First-principles data

formula	space group	method	result
RbTlHg<sub>2</sub>Br<sub>6</sub>	C2/c	r2SCAN+rVV10	EFG V<sub>zz</sub> (Hg) 36.6 ×10²¹ V/m²; Hg quadrupolar asymmetry parameter η<sub>Q</sub> 0.64; magnitude of the Hg quadrupole coupling constant 343 MHz; max. NQR freq. (Hg) 183 MHz
CsPbHgBr3	C2/m	r2SCAN+rVV10	EFG V<sub>zz</sub> (Hg) 4.36 ×10²¹ V/m²; Hg quadrupolar asymmetry parameter η<sub>Q</sub> 0.93; magnitude of the Hg quadrupole coupling constant 40.8 MHz; max. NQR freq. (Hg) 23.2 MHz
SrIrGa	P4/nmm	r²SCAN	EFG V<sub>zz</sub> (Ir) 25.6 ×10²¹ V/m²; Ir quadrupolar asymmetry parameter η<sub>Q</sub> 0.00
Pt<sub>2</sub>AuBi<sub>4</sub>	Fd-3m	r2SCAN+rVV10	EFG V<sub>zz</sub> (Pt) 2.15 ×10²¹ V/m²; Pt quadrupolar asymmetry parameter η<sub>Q</sub> 0.00; EFG V<sub>zz</sub> (Au) 0.00 ×10²¹ V/m²
NiRhPt<sub>2</sub>	I4/mmm	r²SCAN	EFG V<sub>zz</sub> (Pt) 1.00 ×10²¹ V/m²; Pt quadrupolar asymmetry parameter η<sub>Q</sub> 0.00
HgCr<sub>2</sub>(P<sub>2</sub>O<sub>7</sub>)<sub>2</sub>	P-1	r2SCAN+U	EFG V<sub>zz</sub> (Hg) -40.7 ×10²¹ V/m²; Hg quadrupolar asymmetry parameter η<sub>Q</sub> 0.65; magnitude of the Hg quadrupole coupling constant 381 MHz; max. NQR freq. (Hg) 203 MHz
CrFe2Pt	P4/mmm	r²SCAN	EFG V<sub>zz</sub> (Pt) -11.0 ×10²¹ V/m²; Pt quadrupolar asymmetry parameter η<sub>Q</sub> 0.00
RbAuNpSe<sub>3</sub>	Cmcm	r2SCAN+rVV10	EFG V<sub>zz</sub> (Au) -10.0 ×10²¹ V/m²; Au quadrupolar asymmetry parameter η<sub>Q</sub> 0.08
BaIr<sub>4</sub>Si<sub>4</sub>	I4/m	r²SCAN	EFG V<sub>zz</sub> (Ir) 13.7 ×10²¹ V/m²; Ir quadrupolar asymmetry parameter η<sub>Q</sub> 0.45
LaPdPtGa	P-6m2	r²SCAN	EFG V<sub>zz</sub> (Pt) 24.2 ×10²¹ V/m²; Pt quadrupolar asymmetry parameter η<sub>Q</sub> 0.00
BaCaPtAl	R3m	r2SCAN+rVV10	EFG V<sub>zz</sub> (Ca) 0.30 ×10²¹ V/m²
Ti<sub>8</sub>Nb<sub>2</sub>Ir	C2/m	r²SCAN	EFG V<sub>zz</sub> (Ir) 4.34 ×10²¹ V/m²; Ir quadrupolar asymmetry parameter η<sub>Q</sub> 0.64
orthorhombic Ir2ZnB	Cmcm	r²SCAN	EFG V<sub>zz</sub> (B) -0.27 ×10²¹ V/m²; B quadrupolar asymmetry parameter η<sub>Q</sub> 0.31; magnitude of the B quadrupole coupling constant 0.268 MHz; max. NQR freq. (B) 0.136 MHz
Fe<sub>5</sub>IrSi<sub>2</sub>	P-4m2	r²SCAN	EFG V<sub>zz</sub> (Ir) -0.63 ×10²¹ V/m²; Ir quadrupolar asymmetry parameter η<sub>Q</sub> 0.00; magnitude of the Ir quadrupole coupling constant 12.3 MHz; max. NQR freq. (Ir) 6.17 MHz; Si quadrupolar asymmetry parameter η<sub>Q</sub> 0.08
Hf<sub>4</sub>AuInC<sub>2</sub>	P-6m2	r²SCAN	EFG V<sub>zz</sub> (C) 0.18 ×10²¹ V/m²
Pd<sub>3</sub>Pt<sub>2</sub>Cu<sub>4</sub>	C2/m	r²SCAN	EFG V<sub>zz</sub> (Pt) -1.30 ×10²¹ V/m²; Pt quadrupolar asymmetry parameter η<sub>Q</sub> 0.10
HgCdRe2O8	C2/m	r2SCAN+rVV10	EFG V<sub>zz</sub> (Hg) -2.27 ×10²¹ V/m²; Hg quadrupolar asymmetry parameter η<sub>Q</sub> 0.97; magnitude of the Hg quadrupole coupling constant 21.2 MHz; max. NQR freq. (Hg) 12.2 MHz
Sr2Pt2Sb	Immm	r2SCAN+rVV10	EFG V<sub>zz</sub> (Pt) 36.4 ×10²¹ V/m²; Pt quadrupolar asymmetry parameter η<sub>Q</sub> 0.48
HgInTeI	P3m1	r2SCAN+rVV10	EFG V<sub>zz</sub> (Hg) -24.9 ×10²¹ V/m²; Hg quadrupolar asymmetry parameter η<sub>Q</sub> 0.00; magnitude of the Hg quadrupole coupling constant 233 MHz; max. NQR freq. (Hg) 116 MHz
BaSrPt	C2/m	r2SCAN+rVV10	EFG V<sub>zz</sub> (Pt) -1.05 ×10²¹ V/m²; Pt quadrupolar asymmetry parameter η<sub>Q</sub> 0.04
HfRhIrGa	I-4m2	r²SCAN	EFG V<sub>zz</sub> (Ir) 9.85 ×10²¹ V/m²; Ir quadrupolar asymmetry parameter η<sub>Q</sub> 0.00; magnitude of the Ir quadrupole coupling constant 194 MHz; max. NQR freq. (Ir) 97.1 MHz
Ba2NiIrGa6	R-3m	r²SCAN	EFG V<sub>zz</sub> (Ir) 2.08 ×10²¹ V/m²; Ir quadrupolar asymmetry parameter η<sub>Q</sub> 0.00; magnitude of the Ir quadrupole coupling constant 41.1 MHz; max. NQR freq. (Ir) 20.5 MHz
NbCoPt<sub>2</sub>	Pmmn	r²SCAN	EFG V<sub>zz</sub> (Pt) 4.48 ×10²¹ V/m²; Pt quadrupolar asymmetry parameter η<sub>Q</sub> 0.63
La<sub>6</sub>IrSe<sub>3</sub>S<sub>2</sub>	C2/m	r2SCAN+rVV10	EFG V<sub>zz</sub> (Ir) -22.6 ×10²¹ V/m²; Ir quadrupolar asymmetry parameter η<sub>Q</sub> 0.70; magnitude of the Ir quadrupole coupling constant 447 MHz; max. NQR freq. (Ir) 241 MHz
LaY2Al2	P4/mbm	r²SCAN	EFG V<sub>zz</sub> (Al) 2.97 ×10²¹ V/m²; Al quadrupolar asymmetry parameter η<sub>Q</sub> 0.15; magnitude of the Al quadrupole coupling constant 10.5 MHz; max. NQR freq. (Al) 3.14 MHz
YRhIrGe<sub>2</sub>	P4/nmm	r²SCAN	EFG V<sub>zz</sub> (Ir) 7.65 ×10²¹ V/m²; Ir quadrupolar asymmetry parameter η<sub>Q</sub> 0.00
IrPt<sub>3</sub>Zn<sub>4</sub>	P4/mmm	r²SCAN	EFG V<sub>zz</sub> (Ir) 11.6 ×10²¹ V/m²; Ir quadrupolar asymmetry parameter η<sub>Q</sub> 0.00; magnitude of the Ir quadrupole coupling constant 230 MHz; max. NQR freq. (Ir) 115 MHz
ScRuIrSi<sub>2</sub>	I-4m2	r²SCAN	EFG V<sub>zz</sub> (Si) -0.47 ×10²¹ V/m²; Si quadrupolar asymmetry parameter η<sub>Q</sub> 0.08
Sr<sub>4</sub>PdAu	C2/c	r2SCAN+rVV10	EFG V<sub>zz</sub> (Au) 6.01 ×10²¹ V/m²; Au quadrupolar asymmetry parameter η<sub>Q</sub> 0.05
ZrPt<sub>2</sub>	I4/mmm	r²SCAN	EFG V<sub>zz</sub> (Pt) -24.7 ×10²¹ V/m²; Pt quadrupolar asymmetry parameter η<sub>Q</sub> 0.00
V<sub>14</sub>CrIr	Cmmm	r²SCAN	EFG V<sub>zz</sub> (Ir) 3.13 ×10²¹ V/m²; Ir quadrupolar asymmetry parameter η<sub>Q</sub> 0.89
Ta<sub>2</sub>Pt<sub>9</sub>Cu	P4/mmm	r²SCAN	EFG V<sub>zz</sub> (Ta) -1.19 ×10²¹ V/m²; magnitude of the Ta quadrupole coupling constant 90.8 MHz; max. NQR freq. (Ta) 19.5 MHz